DFT results

r²SCAN+rVV10 predicts that a surface Si atom (bonded to 4 O, and to N of the adsorbate; 1.4 Å below the adsorbate-free surface's top heavy atom) beside intact adsorbed SiMe3(NHSiMe3) on dried a-SiO2 slab with a free OH coverage of 1.4 nm⁻² and strained Si exposed at the surface (coverage 0.69 × 10¹⁴ cm⁻²) (remark: one small patch, and a learned potential made the glass; the surface is metastable, as it has a lower form) has a shortest bond length Si-O of 1.68 Å, a longest bond length Si-O of 1.77 Å and a bond length Si-N (to the adsorbate) of 1.91 Å. r²SCAN+rVV10 predicts that a Si atom (bonded to 3 O and C, and to O of the surface) of intact adsorbed (3-aminopropyl)triethoxysilane on hydroxylated monoclinic HfO2(-111), with 2.3 terminal OH and 2.3 bridging OH per nm² (coverage 0.76 per nm²) (remark: partly dissociated, with a bond stretched by over 18%; a bond of the surface opens) has a shortest bond length Si-O of 1.67 Å, a longest bond length Si-O of 1.94 Å, a bond length Si-C of 1.93 Å, a bond length Si-O (to the surface) of 1.68 Å and a height above the adsorbate-free surface's top heavy atom of 1.0 Å. r²SCAN+rVV10 predicts that a Si atom (bonded to 3 O of the surface) of reacted SiF2 (split into Si (on O) and 2 × F (on Al)) on bare alpha-Al2O3 (0001) (coverage 0.73 × 10¹⁴ cm⁻²) (remark: other products may be lower) has a shortest bond length Si-O (to the surface) of 1.81 Å, a longest bond length Si-O (to the surface) of 1.89 Å and a height above the adsorbate-free surface's top heavy atom of 1.1 Å.